formula & symmetry & system & method & remark & result \\
\hline
Cd5HgTe6 & R3 & neutral Te vacancy (site 3 of 4), 24-atom cell, from the pure elements & SCAN+rVV10 & doubtful: it includes the strain energy of another functional's geometry & formation energy 2.2 eV \\
AlB2-type YB2 & P6/mmm & Ga substituting for B, 1 in 16 & DFT-r2SCAN & - & density of states within about 0.4 eV of the Fermi level 0.299 states/eV per atom \\